Simulation summary

* CaCrO4 (calcium chromate) (I4_1/a): r2SCAN meta-GGA valence-band separation E_v1 − E_v2 0.00 eV
* InBiTl2Cl6 (R3): r2SCAN+rVV10 number of electrons in occupied 5s states per In atom 1.8, In 5s-band center vs. VBM (occupied states) -2.22 eV, number of electrons in occupied 5p states per In atom 0.9, number of electrons in occupied 3p states per Cl atom 5.4, Cl 3p-band center vs. VBM (occupied states) -2.94 eV